With r²SCAN+rVV10, we obtain for Fe7Ga (space group I4/mmm) (+3% biaxial strain in the (110) plane) a net spin moment of 2.26 μB per atom.
Calculations on HO2PbV (space group P4/mmm) with SevenNet-l3i5 (machine-learned potential) (remark: not the ground state; doubtful: it relaxed to a cell whose proportions differ from the given one's by over 8%) yield a lowest Γ-point phonon frequency excluding acoustic modes (imaginary reported as negative) of -318.4 cm⁻¹.
Calculations on Ge3SiTa4Ti4 (space group Amm2) (+2.4% equibiaxial strain in (100)) with DFT (r2SCAN) yield an electronic DOS in a window of about ±0.4 eV centered on the Fermi energy of 0.577 states/eV per atom, an energy relative to the unstrained structure of 22.27 meV/atom and an average in-plane stress (σxx + σyy)/2 (tensile > 0) of 8.418 GPa.
With MACE-MPA-0 (machine-learned potential), we obtain for CTi2Zn2 (space group R-3m) a formation energy per atom of -0.46 eV/atom.
With MGGAC, we obtain for STe2Zn3 (space group P3m1) an electron effective mass m* of 0.22 m_e.
With DFT-LDA, we obtain for VIrCo (space group P63/mmc) (-0.75% biaxial strain in the (0001) plane) an average volume per atom of 11.8 Å³ per atom.
Calculations on AlBN2 (space group R3m) (uniaxial [0001] strain of +1.5%, laterally clamped) with PET-OMat-S (machine-learned potential) yield an energy relative to the unstrained structure of 3.807 meV/atom and an axial stress under uniaxial loading (tensile positive) of 9.808 GPa.
Calculations on AlInPSb (space group Pmm2) with hybrid DFT (HSE06) (remark: without LO-TO splitting) yield a maximum zone-center phonon frequency (no LO-TO splitting) of 386 cm⁻¹.